methylated amorphous SiO2 (a model of SiOCH), with 2.8 Si-CH3 and 1.4 OH per nm², reaction imidazole → N2C3H3* + H* (by N-H scission, opening one of the surface's Si-O bonds), 1.45 nm² cell | r2SCAN+rVV10 (remark: not checked against measurements; one patch of a glass that a learned potential made; the slab may have a lower form) | ΔEr for forming the adsorbed products from the non-interacting reactants 0.91 eV
breakdown of CH2C(C)CH already adsorbed on ruthenium (0001) into CH2CC* and CH* | rev-vdW-DF2 (remark: not checked against measurements) | ΔEr (each adsorbed species calculated separately) -0.50 eV
bare Si0.5Ge0.5(100), with buckled dimers (p(2×2)), reaction PCl3 → PCl2* + Cl*, 1.22 nm² cell | HSE06-D3(BJ)//r2SCAN+rVV10 (remark: not checked against measurements; one random arrangement of the alloy) | ΔEr for forming the adsorbed products from the non-interacting reactants -3.05 eV
Cl-transfer step from adsorbed Mo(CH3)Cl to the Mo(110) surface, Mo(CH3)Cl* → Mo(CH3)* + Cl* | r2SCAN+rVV10//rev-vdW-DF2 (remark: this method puts whole depositions too far uphill) | ΔEr (each adsorbed species calculated separately) 0.27 eV
a-Al2O3 slab with 7.2 surface OH per nm², reaction [C4H10N]* + MoO2Cl2 → Cl* + [C4H10N]MoO2Cl at a full inhibitor layer of butylamine (bound by BuNH2 + OH* → C4H10N* + H2O; 3.6 per nm²), 1.11 nm² surface unit cell | ωB97M-V//r2SCAN+rVV10 (remark: not checked against measurements; one patch of a glass that a learned potential made; the separated products may be too high; the slab has a lower form) | ΔE, separated reactants → separated products -0.07 eV
removal of the N(CH3)2 ligand from adsorbed W(N(CH3)2) on W(110) to form W* + N(CH3)2* | optB88-vdW//rev-vdW-DF2 (remark: this method puts whole depositions too far uphill) | ΔEr (each adsorbed species calculated separately) -0.10 eV
H loss from SiHN(C(CH3)(NCH3))(CH3)* to give SiN(C(CH3)(NCH3))(CH3)* + H* on the Rh(111) facet | optB88-vdW//rev-vdW-DF2 (remark: not checked against measurements) | ΔEr (each adsorbed species calculated separately) -0.14 eV
a-HfO2 slab with 6.7 surface OH per nm², reaction C5H7O2* + H2O → Hacac + OH* at a full inhibitor layer of acetylacetone (enol) (bound by Hacac + OH* → C5H7O2* + H2O; 3.3 per nm²), 1.19 nm² surface unit cell | r2SCAN+rVV10 (remark: this method missed its lab check on layers' densities and losses; one patch of a glass that a learned potential made) | ΔE, separated reactants → separated products 0.80 eV
bare germanium (001) wafer surface, 2×1 reconstructed, reaction AsH3(g) → AsH2* + H* (dissociative adsorption; AsH2 goes to the Ge atom and H to the Sn atom) at neighbouring atoms of two dimers in one row (bare Ge and bare Sn), surface cell area 2.56 nm² | r2SCAN+rVV10 (remark: not checked against measurements) | reaction energy relative to the separated reactants -1.13 eV
amorphous Si3N4, surface groups: 4.3 NH2/nm² + 4.3 NH/nm², reaction NH2* + BuNH2 → C4H10N* + NH3 (BuNH2 = butylamine), 1.16 nm² surface unit cell | ωB97M-V//r2SCAN+rVV10 (remark: not checked against measurements; its edge-sharing tetrahedra may be unusually reactive; one patch of a glass that a learned potential made; the slab has a lower form) | ΔEr for forming the adsorbed products from the non-interacting reactants -0.75 eV | ΔE, separated reactants → separated products -0.27 eV | gaseous product desorption energy 0.47 eV
reaction CuI* + Si(CH3)3* → Cu* + SiI(CH3)3* on Cu(111) | optB88-vdW//rev-vdW-DF2 (remark: this method puts whole depositions too far uphill) | ΔEr (each adsorbed species calculated separately) 0.62 eV
Co(PF2)(PF3)* dissociation into Co(PF3)* and PF2* on the Al/Co-terminated CoAl(110) surface | r2SCAN+rVV10//rev-vdW-DF2 (remark: this method puts whole depositions too far uphill; the energy of spin polarization is rev-vdW-DF2's; the slab's lower magnetic state isn't used) | ΔEr (each adsorbed species calculated separately) -0.07 eV
reaction AlH2(Cp)* → AlH(Cp)* + H* on Al/Ni-terminated NiAl(110) | optB88-vdW//rev-vdW-DF2 (remark: this method puts whole depositions too far uphill) | ΔEr (each adsorbed species calculated separately) -0.14 eV
amorphous InGaZnO4 with an areal OH density of 6.9 groups/nm², reaction O-H* + O-Mg(C5H5)* → (O)2Mg* + CpH (later ligand exchange; following O-H* + MgCp2 → O-Mg(C5H5)* + CpH; the grafted Mg is bonded to one O and one OH of the surface), surface cell area 1.16 nm² | r2SCAN+rVV10 (remark: not checked against measurements; may be largely strain; one patch of a glass that a learned potential made) | energy change of reaction, final state = separated products 1.19 eV | energy change of reaction up to the adsorbed products 0.33 eV | ΔE_des of the gaseous product 0.86 eV
Cl-capped silicon (100)-(2×1) surface, one Cl on each atom of the dimers, reaction SiH3Cl → SiH3* + Cl* (opening one of the surface's Si-Si bonds), 1.18 nm² surface unit cell | ωB97M-V//r2SCAN+rVV10 (remark: not checked against measurements) | ΔEr for forming the adsorbed products from the non-interacting reactants 1.41 eV
Ti(NH3)Br(a) → Ti(NH3)(a) + Br(a) on TiN(100)-N/Ti | r2SCAN+rVV10//rev-vdW-DF2 (remark: this method puts whole depositions too far uphill) | ΔEr (each adsorbed species calculated separately) 1.28 eV
AlH2(CH2CHCH2)* dissociation into AlH2* and CH2CHCH2* on the Al/Rh-terminated RhAl(110) surface | r2SCAN+rVV10//rev-vdW-DF2 (remark: this method puts whole depositions too far uphill) | ΔEr (each adsorbed species calculated separately) -0.12 eV
transfer of N(CH3)2 from adsorbed Al(N(CH3)2)(Me-amd) onto the Al/Ir-terminated IrAl(110) surface to leave adsorbed Al(Me-amd), Me-amd: N,N'-dimethylacetamidinate | RPBE//rev-vdW-DF2 (remark: this method puts whole depositions too far uphill) | ΔEr (each adsorbed species calculated separately) 0.25 eV
surface reaction CH2N* → HCN* + H* on the Ni-terminated δ-Ni2Si(100) surface (axes b < a < c) | r2SCAN+rVV10//rev-vdW-DF2 (remark: not checked against measurements) | ΔEr (each adsorbed species calculated separately) 0.18 eV
elementary step SiH2F2* → SiHF2* + H* on Si-terminated MoSi2(10-11) (hexagonal phase) | rev-vdW-DF2 (remark: not checked against measurements; the surface itself rearranges; a pose with a barely broken bond is lower) | ΔEr (each adsorbed species calculated separately) -0.77 eV
breakdown of Ir(CH2CHCH2)(CH2CHCH) already adsorbed on iridium (211) into Ir(CH2CHCH2)* and CH2CHCH* | r2SCAN+rVV10//rev-vdW-DF2 (remark: this method puts whole depositions too far uphill) | ΔEr (each adsorbed species calculated separately) -0.39 eV
reaction Mo(N(CH3)2)(NH2)* + H* → Mo(NH2)* + HN(CH3)2* on Mo/N-terminated β-Mo2N(001) | r2SCAN+rVV10//rev-vdW-DF2 (remark: this method puts whole depositions too far uphill) | ΔEr (each adsorbed species calculated separately) 1.01 eV
the reaction CHOH* → CH* + OH* on Si-terminated NiSi2(111) | optB88-vdW//rev-vdW-DF2 (remark: not checked against measurements) | ΔEr (each adsorbed species calculated separately) -1.30 eV
reaction CH3NH2* → CH2NH2* + H* on Si-terminated ZrSi2(021) (axes c < a < b) | r2SCAN+rVV10//rev-vdW-DF2 (remark: not checked against measurements) | ΔEr (each adsorbed species calculated separately) -0.81 eV